Simulation summary

compound	space group	functional	450 nm reflectance [%]	550 nm reflectance [%]	633 nm reflectance [%]	650 nm reflectance [%]
Sr2PdCuGa4	Amm2	r2SCAN	47	46	55	57
FePdO4	I41md	r2SCAN+U	38	36	36	36
SrY2InO	P4/mmm, No. 123	r2SCAN	45	56	58	58
TaPd4Pt4	I4/mmm, No. 139	r2SCAN	61	59	61	62
ZnAs	Imm2	r2SCAN	33	49	50	50
Mg2TiRh5B2	P4/mbm	r2SCAN	51	48	46	46
BaSrCa2Au	P4/mmm, No. 123	r2SCAN	58	60	67	68
Sc6Ir7Ga16	Fm-3m	r2SCAN	44	52	51	51
Sc4AuSnN	Cmcm, No. 63	r2SCAN	44	49	45	46
KPdSn	C2/m, No. 12	r2SCAN	48	52	52	52
Ca3Pd3Au	Cmcm	r2SCAN	42	52	53	53
HfZnGa	P63/mmc, No. 194	r2SCAN	45	49	51	51
ScCoNiP2	I-4m2	r2SCAN	48	48	55	55
La4Sn2C	I4/mmm, No. 139	r2SCAN	40	42	42	42
Sr2Pd2Al	Fdd2, No. 43	r2SCAN	44	59	62	62
Ni2IrTe6	P-31m, No. 162	r2SCAN+rVV10	53	53	56	56